Simulation summary

r2SCAN predicts that LaCu2Al4Si [Pmm2, No. 25] has a La 5d PDOS at E_F (states/eV/La atom) of 0.34, a La 4f PDOS at E_F (states/eV/La atom) of 0.063, a Cu 3d PDOS at E_F (states/eV/Cu atom) of 0.064, an Al 3p PDOS at E_F (states/eV/Al atom) of 0.15 and a Si 3p PDOS at E_F (states/eV/Si atom) of 0.21.